Within LDA, Y3As2PO12 [C222] (remark: doubtful: it includes the strain energy of another functional's geometry) is found to have a formation energy referenced to the P6222 phases of YPO4 and YAsO4 of 1.521 meV/atom.